Computed values

The reaction N-H* + Si(OEt)4 → N-Si(OEt)3* + EtOH (first ligand exchange) on β-Si3N4(0001) with 6.0 NH2 and 6.0 NH per nm² (1.50 nm² cell) was studied in rev-vdW-DF2//r2SCAN+rVV10 (remark: not checked against measurements), where its adsorption energy before reaction (negative if bound) equals -0.74 eV, its reaction energy (from the separated reactants to the separated products) equals -0.08 eV, its reaction energy (from the separated reactants to the separated products, at the best site found) equals -0.17 eV, its reaction energy (from the separated reactants to the adsorbed products, before desorption) equals -0.28 eV and its desorption energy of the gaseous product equals 0.20 eV.

Within RPBE//r2SCAN+rVV10, the etch step (*O)3SiF + PF5(g) → (*O)2SiF2 + *OPF4 (PF5 breaking the Si-O back bond) on α-cristobalite SiO2(101) slab terminated by 4.9 single Si–OH groups per nm² of surface (1.63 nm² supercell) (remark: not checked against measurements) is found to have an adsorption energy before reaction (negative if bound) of 0.17 eV, a reaction energy (from the separated reactants to the product) of 1.67 eV and a reaction energy (from the separated reactants to the product, at the best site found) of 1.73 eV.

The reaction O-H* + ZrCp(NMe2)3 → O-Zr(C5H5)(NMe2)2* + HNMe2 (first ligand exchange) on amorphous HfO2 with 6.7 OH/nm² (surface cell area 1.19 nm²) was studied in ωB97M-V//r2SCAN+rVV10 (remark: not checked against measurements; one patch of a glass that a learned potential made), where its adsorption energy before reaction (negative if bound) equals -1.65 eV and its reaction energy (from the separated reactants to the separated products, at the best site found) equals -2.15 eV.

Within rev-vdW-DF2//r2SCAN+rVV10, the etch step F2(g) → F (on a further Si and a further Si) + F (on a further Si), with the surface's Si-Si parted (the first reaction of F2 near the Si-O back bond of (*O)2(*SiF)SiF; O inserted in two of its back bonds) on F/Si(100)-(2×1) with F-Si-Si-F dimers (1.18 nm² supercell) (remark: not checked against measurements) is found to have an adsorption energy before reaction (negative if bound) of -0.14 eV and a reaction energy (from the separated reactants to the product) of -5.67 eV.